Relaxed structures from a DFT study of Pd on Ge's site in Ge (Fd-3m); at the measured lattice

They can include metastable forms, forms that only their symmetry keeps from distorting, and reference structures, such as a clean host or a free molecule. Many lattices were held, and may come from another functional. Learned potentials proposed many of the starting structures, and made any amorphous part.

A supercell with the defect (215 Ge and 1 Pd atoms, charge -2), relaxed in r2SCAN:
216
Lattice="-16.9712 0.0001 0 -0.0001 16.9732 0 0 0 -16.9735" pbc="T T T"
Ge -16.297 11.989 -16.507
Ge -2.094 9.221 -16.411
Ge -16.272 0.703 -16.267
Ge -10.606 0.709 -16.264
Ge -4.955 0.718 -16.259
Ge -13.438 3.531 -16.261
Ge -7.791 3.524 -16.263
Ge -2.12 3.544 -16.261
Ge -4.986 6.329 -16.261
Ge -16.261 6.372 -16.252
Ge -10.596 6.36 -16.259
Ge -13.427 9.171 -16.264
Ge -7.771 9.195 -16.261
Ge -10.611 12.014 -16.267
Ge -4.943 12.026 -16.252
Ge -7.784 14.849 -16.261
Ge -13.412 14.876 -16.272
Ge -2.145 14.86 -16.265
Ge -14.912 10.624 -14.959
Ge -0.691 13.375 -14.96
Ge -0.77 7.801 -14.908
Ge -3.514 10.546 -14.909
Ge -12.029 13.434 -14.859
Ge -14.853 16.258 -14.859
Ge -12.029 2.112 -14.848
Ge -6.367 2.127 -14.841
Ge -0.706 2.125 -14.846
Ge -14.86 4.943 -14.846
Ge -9.187 4.948 -14.841
Ge -3.542 4.95 -14.842
Ge -12.006 7.781 -14.842
Ge -6.364 7.773 -14.842
Ge -9.189 10.609 -14.846
Ge -6.371 13.427 -14.846
Ge -9.203 16.258 -14.848
Ge -3.534 16.281 -14.842
Ge -16.287 9.193 -13.501
Ge -13.473 12.002 -13.485
Ge -2.122 11.999 -13.502
Ge -16.285 14.814 -13.486
Ge -13.447 0.698 -13.431
Ge -7.781 0.698 -13.436
Ge -2.124 0.716 -13.423
Ge -16.266 3.531 -13.419
Ge -10.617 3.533 -13.436
Ge -4.948 3.534 -13.424
Ge -13.442 6.366 -13.44
Ge -7.78 6.367 -13.423
Ge -2.108 6.365 -13.448
Ge -10.598 9.191 -13.422
Ge -4.95 9.208 -13.448
Ge -7.784 12.021 -13.419
Ge -10.616 14.84 -13.432
Ge -4.949 14.845 -13.44
Ge -14.87 7.799 -12.056
Ge -0.707 10.608 -12.059
Ge -14.863 13.424 -12.052
Ge -3.516 13.416 -12.056
Ge -14.854 2.111 -12.011
Ge -9.195 2.12 -12.026
Ge -3.534 2.128 -12.004
Ge -12.029 4.952 -12.022
Ge -6.356 4.959 -12.013
Ge -0.717 4.952 -12.017
Ge -9.187 7.781 -12.004
Ge -3.533 7.782 -12.043
Ge -12.042 10.61 -12.043
Ge -6.362 10.598 -12.018
Ge -9.204 13.433 -12.011
Ge -0.705 16.245 -12.043
Ge -12.03 16.257 -12.023
Ge -6.363 16.258 -12.022
Ge -16.269 0.688 -10.608
Ge -10.612 0.702 -10.611
Ge -4.951 0.699 -10.602
Ge -13.442 3.536 -10.603
Ge -7.778 3.537 -10.61
Ge -2.119 3.545 -10.594
Ge -16.269 6.378 -10.619
Ge -10.615 6.365 -10.602
Ge -4.937 6.377 -10.607
Ge -13.453 9.195 -10.619
Ge -7.77 9.197 -10.594
Ge -2.117 9.198 -10.626
Ge -16.275 12.012 -10.623
Ge -10.626 12.018 -10.608
Ge -4.937 12.018 -10.619
Ge -13.452 14.836 -10.623
Ge -7.779 14.845 -10.604
Ge -2.12 14.834 -10.62
Ge -12.023 2.12 -9.196
Ge -6.362 2.125 -9.193
Ge -0.709 2.122 -9.199
Ge -14.854 4.967 -9.202
Ge -9.19 4.953 -9.193
Ge -3.527 4.969 -9.183
Ge -12.035 7.785 -9.201
Ge -6.346 7.788 -9.183
Ge -0.706 7.795 -9.194
Ge -14.862 10.608 -9.194
Ge -9.192 10.606 -9.199
Ge -3.52 10.61 -9.194
Ge -12.042 13.43 -9.194
Ge -6.348 13.433 -9.203
Ge -0.707 13.425 -9.194
Ge -14.857 16.245 -9.194
Ge -9.195 16.264 -9.196
Ge -3.53 16.253 -9.201
Ge -13.441 0.696 -7.791
Ge -7.779 0.707 -7.779
Ge -2.12 0.707 -7.796
Ge -16.266 3.55 -7.786
Ge -10.608 3.535 -7.779
Ge -4.947 3.547 -7.782
Ge -13.447 6.375 -7.775
Ge -7.768 6.368 -7.782
Ge -2.117 6.386 -7.759
Ge -16.27 9.199 -7.76
Ge -10.607 9.196 -7.796
Ge -4.929 9.198 -7.759
Ge -13.453 12.018 -7.766
Ge -7.765 12.021 -7.787
Ge -2.117 12.017 -7.76
Ge -16.269 14.835 -7.766
Ge -10.619 14.847 -7.791
Ge -4.94 14.841 -7.775
Ge -14.851 2.124 -6.386
Ge -9.191 2.124 -6.362
Ge -3.53 2.127 -6.38
Ge -12.021 4.958 -6.372
Ge -6.353 4.962 -6.362
Ge -0.698 4.968 -6.352
Ge -9.188 7.785 -6.38
Ge -12.014 10.6 -6.377
Ge -6.347 10.617 -6.353
Ge -9.191 13.436 -6.386
Ge -12.031 16.256 -6.371
Ge -6.357 16.266 -6.372
Ge -0.715 16.274 -6.377
Ge -14.848 7.786 -6.347
Ge -3.507 7.809 -6.316
Ge -0.703 10.613 -6.33
Ge -14.876 13.411 -6.326
Ge -3.529 13.439 -6.346
Ge -16.266 0.714 -4.967
Ge -10.615 0.7 -4.957
Ge -4.947 0.719 -4.962
Ge -13.437 3.53 -4.967
Ge -7.772 3.543 -4.952
Ge -2.121 3.541 -4.955
Ge -10.596 6.368 -4.961
Ge -7.774 9.194 -4.955
Ge -10.6 12.021 -4.967
Ge -7.785 14.85 -4.967
Ge -16.273 6.393 -4.911
Ge -4.942 6.373 -4.939
Ge -13.427 9.208 -4.948
Ge -2.095 9.221 -4.865
Ge -16.282 12.005 -4.87
Ge -4.923 12.015 -4.911
Ge -13.443 14.844 -4.947
Ge -2.108 14.861 -4.948
Ge -12.019 2.126 -3.544
Ge -6.358 2.129 -3.54
Ge -0.707 2.125 -3.542
Ge -14.841 4.941 -3.545
Ge -9.185 4.957 -3.54
Ge -3.521 4.959 -3.53
Ge -12.012 7.774 -3.548
Ge -6.356 7.795 -3.53
Ge -14.854 10.555 -3.485
Ge -9.19 10.609 -3.542
Ge -12.007 13.434 -3.547
Ge -6.374 13.446 -3.545
Ge -0.761 13.433 -3.485
Ge -14.853 16.281 -3.547
Ge -9.189 16.269 -3.544
Ge -3.541 16.276 -3.548
Ge -0.651 7.838 -3.432
Ge -3.478 10.665 -3.433
Ge -13.434 0.712 -2.127
Ge -7.794 0.727 -2.125
Ge -2.124 0.708 -2.123
Ge -16.267 3.539 -2.12
Ge -10.588 3.521 -2.125
Ge -4.947 3.543 -2.12
Ge -13.372 6.298 -2.134
Ge -7.772 6.368 -2.12
Ge -2.127 6.383 -2.107
Ge -10.607 9.191 -2.123
Ge -4.932 9.189 -2.107
Ge -13.43 12.029 -2.14
Ge -7.776 12.02 -2.12
Ge -16.259 14.857 -2.14
Ge -10.602 14.853 -2.127
Ge -5.017 14.915 -2.134
Ge -16.166 9.187 -1.928
Ge -2.129 12.12 -1.93
Pd -0.729 10.587 -0.825
Ge -14.852 2.121 -0.708
Ge -9.198 2.117 -0.702
Ge -3.532 2.128 -0.705
Ge -11.982 4.915 -0.702
Ge -6.386 4.929 -0.702
Ge -0.702 4.964 -0.704
Ge -14.753 7.68 -0.71
Ge -3.573 7.743 -0.666
Ge -9.186 7.783 -0.705
Ge -12.028 10.606 -0.713
Ge -6.351 10.613 -0.704
Ge -9.194 13.435 -0.709
Ge -14.809 13.478 -0.726
Ge -3.635 13.534 -0.711
Ge -12.008 16.28 -0.713
Ge -6.4 16.305 -0.702
Ge -0.71 16.259 -0.713
